DFT-r2SCAN gives trogtalite (CoSe₂) a density of states within about 0.4 eV of the Fermi level of 0.712 states/eV per atom.